First-principles data

Compound  Space group  Case  Method  Remark  ⁷³Ge Fermi contact hyperfine interaction [MHz]  ⁷³Ge axial hyperfine parameter b (defined by A∥ = a + 2b) [MHz]
rutile GeO2  P42/mnm  Ga on Ge's site next to Si on Ge's site, charge +1, spin 1, about Cs symmetry, nucleus: Ge with 6 O at 1.82 to 1.98 Å, 1.98 Å from the atom with the most spin  r2SCAN on HSE06 geometries  the isotropic part lacks core polarization  4.10  0.13